Simulation summary

PBE+D3(BJ) gives Cr substituting for Bi (site 1 of 2) in Bi2Se3 in Pnma (6.25% Cr) a net spin moment of the cell of 2.999 μB and a largest spin moment on one atom of 2.943 μB.